With r2SCAN+rVV10, we obtain for RhNb5Te12 [C2/m] an average atomic basin volume of rhodium from Bader analysis of 17.6 Å3, an average atomic basin volume of niobium from Bader analysis of 15.4 Å3 and an average atomic basin volume of tellurium from Bader analysis of 33.0 Å3.
Calculations on Y8Si3PTe3 [R-3m] with r2SCAN+rVV10 yield an Y–Si nearest-neighbor distance of 2.85 Å, an Y–P nearest-neighbor distance of 2.86 Å and an Y–Te nearest-neighbor distance of 3.10 Å.
With r2SCAN meta-GGA, we obtain for SrMg3Cu [P21/m, #11] a real part of the dielectric function at 633 nm of -16 and an imaginary part of the dielectric function at 633 nm of 13.
Calculations on BaMg2Au2 [I4/mmm, #139] with r2SCAN meta-GGA yield a bulk modulus B of 48 GPa.
With r2SCAN meta-GGA, we obtain for Ta3Ru5 [Cmmm, #65] an elastic constant C44 of 170 GPa, an elastic constant C55 of 137 GPa and an elastic constant C66 of 142 GPa.
With HSE06 hybrid DFT, we obtain for GaGeCl [Cmcm, #63] a calculated energy gap of 1.05 eV.
Calculations on Y3Ni2Zn [P4/mmm, #123] with r2SCAN meta-GGA yield a free-carrier plasma frequency of 4.44 eV, an rms band velocity at the Fermi level of 4.68 ×10⁵ m/s, a resistivity–mean free path product (ρλ) of 12.4 ×10⁻¹⁶ Ω m², a lowest Drude plasma frequency of 3.04 eV, an ω_p,max of 4.99 eV and a product of bulk resistivity and mean free path (ρ_0λ) along the optimal axis of 10.0 ×10⁻¹⁶ Ω m².
With r2SCAN meta-GGA, we obtain for Ni2Pd3Au [P4/mmm] a free-carrier plasma energy without interband screening of 5.99 eV, a smallest principal Drude plasma energy ħω_p of 5.42 eV, a plasmonic FOM (−Re ε/Im ε) at 633 nm of 0.61, a solar absorptance α_s (opaque) of 29 %, a light transmittance τ_v of a 10 nm layer of 24 % and a width of the hyperbolic region of 0.00 eV.
With r2SCAN shifted to the HSE06 gap, we obtain for ThPaN3 [Pnma, #62] a refractive index n (λ → ∞) of 2.77, an ε_inf of 7.65, an index of refraction at 589 nm of 2.93, an optical anisotropy Δn in the long-wavelength limit of 0.115, a birefringence at 589 nm of 0.133 and an Abbe number of 14.
With r2SCAN+U, we obtain for NaMgNpBr6 [P-31c, #163] a net magnetization of 0.44 μB/atom.
Calculations on YbVO3 [P-1, #2] with r2SCAN+U yield a reflectivity for light of wavelength 450 nm of 16 %, a reflectivity for light of wavelength 550 nm of 12 %, a reflectivity for light of wavelength 633 nm of 10 % and a reflectivity for light of wavelength 650 nm of 11 %.
With HSE06 hybrid DFT, we obtain for RaGdCuS3 [Cmcm, #63] a calculated minimum direct energy gap of 2.42 eV and a calculated energy gap including spin-orbit interaction of 2.20 eV.